First-principles data

interstitial N inside the layer in free-standing monolayer 2H-MoTe2 / rev-vdW-DF2 / stable defect charge q (EF = midgap): 0.00 e
substitutional vanadium at the W site with an adjacent H adatom in free-standing monolayer 2H-WS₂ / dielectric-dependent range-separated hybrid r2SCAN (remark: a charge is only barely stable) / stable defect charge q (EF = midgap): 0.00 e / most positive stable charge state: 1 e / stable charge state, min.: -1 e